Simulation summary

Mg2ZnO3 (I4/mmm) was studied in r2SCAN, where its density equals 4.76 g/cm³, its energy above competing phases equals 32 meV/atom and its cohesive energy equals 4.73 eV/atom.